Formula, Space group, Method, Result
Ac2(CN2)NCl, Cmmm, r2SCAN + SOC, spin-orbit-induced spin splitting in the valence band 0.00 meV; spin-splitting parameter α of the valence band 0.00 eV Å; conduction band spin-splitting energy 0.00 meV; conduction band spin splitting parameter αc 0.00 eV Å
AlTaO4, "P2_1/c, #14", r2SCAN + SOC, spin-orbit-induced spin splitting in the valence band 0.00 meV; spin-splitting parameter α of the valence band 0.00 eV Å; conduction band spin-splitting energy 0.00 meV; conduction band spin splitting parameter αc 0.00 eV Å
HfS2I2, "C2/m, #12", r2SCAN + SOC, spin-orbit-induced spin splitting in the valence band 0.00 meV; spin-splitting parameter α of the valence band 0.00 eV Å; conduction band spin-splitting energy 0.00 meV; conduction band spin splitting parameter αc 0.00 eV Å
Al2S2IBr, "Cm, #8", r2SCAN + SOC, spin-orbit-induced spin splitting in the valence band 3 meV; spin-splitting parameter α of the valence band 0.11 eV Å; conduction band spin-splitting energy 1 meV
La2HfO5, "Pnma, #62", r2SCAN + SOC, spin-orbit-induced spin splitting in the valence band 0.00 meV; spin-splitting parameter α of the valence band 0.00 eV Å; conduction band spin-splitting energy 0.00 meV; conduction band spin splitting parameter αc 0.00 eV Å
Rb2H2P2O6·2H2O, P21/c, r2SCAN + SOC, spin-orbit-induced spin splitting in the valence band 0.00 meV; spin-splitting parameter α of the valence band 0.00 eV Å; conduction band spin-splitting energy 0.00 meV; conduction band spin splitting parameter αc 0.00 eV Å
Cs7NbIn3As5, "P-1, #2", r2SCAN + SOC, spin-orbit-induced spin splitting in the valence band 0.00 meV; spin-splitting parameter α of the valence band 0.00 eV Å; conduction band spin-splitting energy 0.00 meV; conduction band spin splitting parameter αc 0.00 eV Å
C10H10F3NO7, "P-1, #2", r2SCAN + SOC, spin-orbit-induced spin splitting in the valence band 0.00 meV; spin-splitting parameter α of the valence band 0.00 eV Å; conduction band spin-splitting energy 0.00 meV; conduction band spin splitting parameter αc 0.00 eV Å